Formula  Space group  System  Functional  Remark  Result
C6H6CuN5  Pmmn  free carriers (electrons)  r2SCAN + SOC  -  Seebeck coefficient at 300 K (doping 1e+18 per cm³) -655 μV/K; Seebeck coefficient at 300 K (doping 1e+19 per cm³) -457 μV/K; Seebeck coefficient at 300 K (doping 1e+20 per cm³) -262 μV/K; Seebeck coefficient at 300 K (doping 1e+21 per cm³) -97 μV/K
LaO4N  Pcca  p-type conduction  r2SCAN + SOC  -  Seebeck coefficient at 300 K (doping 1e+18 per cm³) 679 μV/K; Seebeck coefficient at 300 K (doping 1e+19 per cm³) 481 μV/K; Seebeck coefficient at 300 K (doping 1e+20 per cm³) 285 μV/K; Seebeck coefficient at 300 K (doping 1e+21 per cm³) 114 μV/K
CaSr2TeO6  P21/c  free carriers (electrons)  HSE06 + SOC  -  Seebeck coefficient at 300 K (doping 1e+18 per cm³) -400 μV/K; Seebeck coefficient at 300 K (doping 1e+19 per cm³) -210 μV/K; Seebeck coefficient at 300 K (doping 1e+20 per cm³) -67 μV/K
SrLuCuS3  Cmcm  electrons  r2SCAN + SOC  -  Seebeck coefficient at 300 K (doping 1e+18 per cm³) -437 μV/K; Seebeck coefficient at 300 K (doping 1e+19 per cm³) -244 μV/K; Seebeck coefficient at 300 K (doping 1e+20 per cm³) -87 μV/K
Mg2Ta2O7  P-1  holes  HSE06 + SOC  -  Seebeck coefficient at 300 K (doping 1e+18 per cm³) 696 μV/K; Seebeck coefficient at 300 K (doping 1e+19 per cm³) 498 μV/K; Seebeck coefficient at 300 K (doping 1e+20 per cm³) 302 μV/K; Seebeck coefficient at 300 K (doping 1e+21 per cm³) 125 μV/K
Zn2GeSiN4  I-4  electrons  HSE06 + SOC  -  Seebeck coefficient at 300 K (doping 1e+18 per cm³) -331 μV/K; Seebeck coefficient at 300 K (doping 1e+19 per cm³) -150 μV/K; Seebeck coefficient at 300 K (doping 1e+20 per cm³) -40 μV/K
pyrochlore Hf2Y2O7  Fd-3m  p-type conduction  r2SCAN + SOC  -  Seebeck coefficient at 300 K (doping 1e+18 per cm³) 595 μV/K; Seebeck coefficient at 300 K (doping 1e+19 per cm³) 399 μV/K; Seebeck coefficient at 300 K (doping 1e+20 per cm³) 221 μV/K; Seebeck coefficient at 300 K (doping 1e+21 per cm³) 123 μV/K
Ag2SrSiSe2S2  C2  free carriers (electrons)  r2SCAN + SOC  The undoped crystal's own electrons and holes change the coefficient by 10 μV/K or more up to 10¹⁸ per cm³ at 900 K, and the second set's often at heavier doping and lower temperature too. Those values hang on the gap, and on giving electrons and holes the same relaxation time. r2SCAN usually makes a gap too narrow. HSE06 gives these bands a gap of 1.35 eV  Seebeck coefficient at 300 K (doping 1e+18 per cm³) -325 μV/K; Seebeck coefficient at 300 K (doping 1e+19 per cm³) -145 μV/K; Seebeck coefficient at 300 K (doping 1e+20 per cm³) -40 μV/K
Ag5PTe2S4  Amm2  p-type conduction  r2SCAN + SOC  The undoped crystal's own electrons and holes change the coefficient by 10 μV/K or more up to 10²⁰ per cm³ at 300 K, up to 10²¹ at 600 K and up to 10²¹ at 900 K, and the second set's often at heavier doping and lower temperature too. Those values, of which some even have their sign reversed, hang on the overlap, and on giving electrons and holes the same relaxation time. r2SCAN can close a real gap. HSE06 gives these bands a gap of 0.16 eV  Seebeck coefficient at 300 K (doping 1e+18 per cm³) -133 μV/K; Seebeck coefficient at 300 K (doping 1e+19 per cm³) -129 μV/K; Seebeck coefficient at 300 K (doping 1e+20 per cm³) 27 μV/K; Seebeck coefficient at 300 K (doping 1e+21 per cm³) 85 μV/K
thallium vanadium oxide (TlVO3)  Pbcm  free carriers (electrons)  r2SCAN + SOC  The electrons are so heavy that they may hop rather than move in bands, which the calculation assumes  Seebeck coefficient at 300 K (doping 1e+18 per cm³) -735 μV/K; Seebeck coefficient at 300 K (doping 1e+19 per cm³) -537 μV/K; Seebeck coefficient at 300 K (doping 1e+20 per cm³) -341 μV/K; Seebeck coefficient at 300 K (doping 1e+21 per cm³) -161 μV/K
margarite-2M1 (CaAl4Si2O12H2)  -  p-type conduction  HSE06 + SOC  The holes are so heavy that they may hop rather than move in bands, which the calculation assumes  Seebeck coefficient at 300 K (doping 1e+18 per cm³) 780 μV/K; Seebeck coefficient at 300 K (doping 1e+19 per cm³) 582 μV/K; Seebeck coefficient at 300 K (doping 1e+20 per cm³) 383 μV/K; Seebeck coefficient at 300 K (doping 1e+21 per cm³) 182 μV/K
yttrium silver copper oxide (Y2AgCuO4)  P-6m2  p-type conduction  r2SCAN + SOC  -  Seebeck coefficient at 300 K (doping 1e+18 per cm³) 758 μV/K; Seebeck coefficient at 300 K (doping 1e+19 per cm³) 559 μV/K; Seebeck coefficient at 300 K (doping 1e+20 per cm³) 360 μV/K; Seebeck coefficient at 300 K (doping 1e+21 per cm³) 161 μV/K
ordered Sr0.75Ca0.25Se  P4/mmm  p-type conduction  r2SCAN + SOC  -  Seebeck coefficient at 300 K (doping 1e+18 per cm³) 501 μV/K; Seebeck coefficient at 300 K (doping 1e+19 per cm³) 305 μV/K; Seebeck coefficient at 300 K (doping 1e+20 per cm³) 130 μV/K; Seebeck coefficient at 300 K (doping 1e+21 per cm³) 36 μV/K
sodium niobium oxide (NaNb3O8)  Ibam  free carriers (electrons)  HSE06 + SOC  -  Seebeck coefficient at 300 K (doping 1e+18 per cm³) -604 μV/K; Seebeck coefficient at 300 K (doping 1e+19 per cm³) -405 μV/K; Seebeck coefficient at 300 K (doping 1e+20 per cm³) -210 μV/K; Seebeck coefficient at 300 K (doping 1e+21 per cm³) -58 μV/K
barium yttrium oxide (Ba2Y2O5)  C2/m  p-type conduction  r2SCAN + SOC  -  Seebeck coefficient at 300 K (doping 1e+18 per cm³) 612 μV/K; Seebeck coefficient at 300 K (doping 1e+19 per cm³) 414 μV/K; Seebeck coefficient at 300 K (doping 1e+20 per cm³) 223 μV/K; Seebeck coefficient at 300 K (doping 1e+21 per cm³) 74 μV/K
copper aluminum hafnium sulfide (CuAlHfS4)  Imma  p-type conduction  r2SCAN + SOC  The undoped crystal's own electrons and holes change the coefficient by 10 μV/K or more up to 10¹⁹ per cm³ at 600 K and up to 10²⁰ at 900 K, and the second set's often at heavier doping and lower temperature too. Those values, of which some even have their sign reversed, hang on the gap, and on giving electrons and holes the same relaxation time. r2SCAN usually makes a gap too narrow. HSE06 gives these bands a gap of 1.08 eV  Seebeck coefficient at 300 K (doping 1e+18 per cm³) 554 μV/K; Seebeck coefficient at 300 K (doping 1e+19 per cm³) 362 μV/K; Seebeck coefficient at 300 K (doping 1e+20 per cm³) 192 μV/K; Seebeck coefficient at 300 K (doping 1e+21 per cm³) 56 μV/K
Al2SrGeO6  C2/c  free carriers (electrons)  r2SCAN + SOC  -  Seebeck coefficient at 300 K (doping 1e+18 per cm³) -389 μV/K; Seebeck coefficient at 300 K (doping 1e+19 per cm³) -200 μV/K; Seebeck coefficient at 300 K (doping 1e+20 per cm³) -62 μV/K
Ba3Ge2B6O16  P-1  electrons  HSE06 + SOC  -  Seebeck coefficient at 300 K (doping 1e+18 per cm³) -430 μV/K; Seebeck coefficient at 300 K (doping 1e+19 per cm³) -237 μV/K; Seebeck coefficient at 300 K (doping 1e+20 per cm³) -83 μV/K; Seebeck coefficient at 300 K (doping 1e+21 per cm³) -16 μV/K
barium aluminum arsenide (BaAl2As2)  P21/c  p-type conduction  r2SCAN + SOC  The undoped crystal's own electrons and holes change the coefficient by 10 μV/K or more up to 10¹⁸ per cm³ at 900 K, and the second set's often at heavier doping and lower temperature too. Those values hang on the gap, and on giving electrons and holes the same relaxation time. r2SCAN usually makes a gap too narrow. HSE06 gives these bands a gap of 1.51 eV  Seebeck coefficient at 300 K (doping 1e+18 per cm³) 554 μV/K; Seebeck coefficient at 300 K (doping 1e+19 per cm³) 357 μV/K; Seebeck coefficient at 300 K (doping 1e+20 per cm³) 172 μV/K; Seebeck coefficient at 300 K (doping 1e+21 per cm³) 40 μV/K
layered perovskite MgK2F4  -  free carriers (electrons)  HSE06 + SOC  -  Seebeck coefficient at 300 K (doping 1e+18 per cm³) -420 μV/K; Seebeck coefficient at 300 K (doping 1e+19 per cm³) -228 μV/K; Seebeck coefficient at 300 K (doping 1e+20 per cm³) -76 μV/K
scandium niobium oxide (ScNbO4)  C2/m  p-type conduction  HSE06 + SOC  The holes are so heavy that they may hop rather than move in bands, which the calculation assumes  Seebeck coefficient at 300 K (doping 1e+18 per cm³) 820 μV/K; Seebeck coefficient at 300 K (doping 1e+19 per cm³) 622 μV/K; Seebeck coefficient at 300 K (doping 1e+20 per cm³) 423 μV/K; Seebeck coefficient at 300 K (doping 1e+21 per cm³) 223 μV/K
ordered SbTe0.5S2.5  Cmcm  p-type conduction  r2SCAN + SOC  The undoped crystal's own electrons and holes change the coefficient by 10 μV/K or more up to 10¹⁹ per cm³ at 600 K and up to 10²⁰ at 900 K, and the second set's often at heavier doping and lower temperature too. Those values, of which some even have their sign reversed, hang on the gap, and on giving electrons and holes the same relaxation time. r2SCAN usually makes a gap too narrow. HSE06 gives these bands a gap of 0.65 eV  Seebeck coefficient at 300 K (doping 1e+18 per cm³) 554 μV/K; Seebeck coefficient at 300 K (doping 1e+19 per cm³) 360 μV/K; Seebeck coefficient at 300 K (doping 1e+20 per cm³) 186 μV/K; Seebeck coefficient at 300 K (doping 1e+21 per cm³) 39 μV/K
RbOH  Cmc21  holes  r2SCAN + SOC  -  Seebeck coefficient at 300 K (doping 1e+18 per cm³) 672 μV/K; Seebeck coefficient at 300 K (doping 1e+19 per cm³) 474 μV/K; Seebeck coefficient at 300 K (doping 1e+20 per cm³) 277 μV/K; Seebeck coefficient at 300 K (doping 1e+21 per cm³) 96 μV/K
ilmenite CdSnO3  R-3  electrons  HSE06 + SOC  -  Seebeck coefficient at 300 K (doping 1e+18 per cm³) -303 μV/K; Seebeck coefficient at 300 K (doping 1e+19 per cm³) -127 μV/K; Seebeck coefficient at 300 K (doping 1e+20 per cm³) -33 μV/K
K2Sn(OH)6  R-3  electrons  r2SCAN + SOC  -  Seebeck coefficient at 300 K (doping 1e+18 per cm³) -386 μV/K; Seebeck coefficient at 300 K (doping 1e+19 per cm³) -197 μV/K; Seebeck coefficient at 300 K (doping 1e+20 per cm³) -60 μV/K
CaSb2F12  P-1  free carriers (electrons)  HSE06 + SOC  -  Seebeck coefficient at 300 K (doping 1e+18 per cm³) -470 μV/K; Seebeck coefficient at 300 K (doping 1e+19 per cm³) -276 μV/K; Seebeck coefficient at 300 K (doping 1e+20 per cm³) -108 μV/K; Seebeck coefficient at 300 K (doping 1e+21 per cm³) -24 μV/K
cotunnite (PbCl2)  -  free carriers (electrons)  r2SCAN + SOC  -  Seebeck coefficient at 300 K (doping 1e+18 per cm³) -677 μV/K; Seebeck coefficient at 300 K (doping 1e+19 per cm³) -479 μV/K; Seebeck coefficient at 300 K (doping 1e+20 per cm³) -286 μV/K; Seebeck coefficient at 300 K (doping 1e+21 per cm³) -120 μV/K
strontium hafnium oxide (SrHfO3)  P4/mbm  p-type conduction  HSE06 + SOC  -  Seebeck coefficient at 300 K (doping 1e+18 per cm³) 648 μV/K; Seebeck coefficient at 300 K (doping 1e+19 per cm³) 451 μV/K; Seebeck coefficient at 300 K (doping 1e+20 per cm³) 259 μV/K; Seebeck coefficient at 300 K (doping 1e+21 per cm³) 109 μV/K
YAgTe2  P-421m  electrons  HSE06 + SOC  -  Seebeck coefficient at 300 K (doping 1e+18 per cm³) -467 μV/K; Seebeck coefficient at 300 K (doping 1e+19 per cm³) -277 μV/K; Seebeck coefficient at 300 K (doping 1e+20 per cm³) -134 μV/K; Seebeck coefficient at 300 K (doping 1e+21 per cm³) -53 μV/K
Bi2Ga4O9  Pbam  holes  r2SCAN + SOC  -  Seebeck coefficient at 300 K (doping 1e+18 per cm³) 783 μV/K; Seebeck coefficient at 300 K (doping 1e+19 per cm³) 585 μV/K; Seebeck coefficient at 300 K (doping 1e+20 per cm³) 387 μV/K; Seebeck coefficient at 300 K (doping 1e+21 per cm³) 194 μV/K
In2CdSiAs4  I-42m  p-type conduction  r2SCAN + SOC  The undoped crystal's own electrons and holes change the coefficient by 10 μV/K or more up to 10¹⁹ per cm³ at 900 K, and the second set's often at heavier doping and lower temperature too. Those values hang on the gap, and on giving electrons and holes the same relaxation time. r2SCAN usually makes a gap too narrow. HSE06 gives these bands a gap of 0.94 eV  Seebeck coefficient at 300 K (doping 1e+18 per cm³) 465 μV/K; Seebeck coefficient at 300 K (doping 1e+19 per cm³) 278 μV/K; Seebeck coefficient at 300 K (doping 1e+20 per cm³) 130 μV/K; Seebeck coefficient at 300 K (doping 1e+21 per cm³) 47 μV/K
Rb2LiAlBi2  Ibam  electrons  r2SCAN + SOC  The undoped crystal's own electrons and holes change the coefficient by 10 μV/K or more up to 10¹⁸ per cm³ at 600 K and up to 10¹⁹ at 900 K, and the second set's often at heavier doping and lower temperature too. Those values hang on the gap, and on giving electrons and holes the same relaxation time. r2SCAN usually makes a gap too narrow. HSE06 gives these bands a gap of 0.55 eV  Seebeck coefficient at 300 K (doping 1e+18 per cm³) -213 μV/K; Seebeck coefficient at 300 K (doping 1e+19 per cm³) -115 μV/K; Seebeck coefficient at 300 K (doping 1e+20 per cm³) -155 μV/K; Seebeck coefficient at 300 K (doping 1e+21 per cm³) -83 μV/K